{"formula": "orthorhombic InAlN2", "sg": "Pmc21", "xc": "MACE-MPA-0 (machine-learned potential)", "mean atomic volume [Å³ per atom]": 13.0}
{"formula": "orthorhombic Ti2TaVMo2", "sg": "Imm2", "case": "m/n superlattice, m = 1, n = 1", "xc": "DFT (PBEsol)", "mean atomic volume [Å³ per atom]": 16.0}
{"formula": "Li2HfV", "sg": "Pmmm", "xc": "DFT (PBEsol)", "mean atomic volume [Å³ per atom]": 16.5}
{"formula": "rhombohedral Y6AlGaC2", "sg": "R-3m", "case": "m/n superlattice, m = 2, n = 2", "xc": "r2SCAN meta-GGA", "mean atomic volume [Å³ per atom]": 23.1}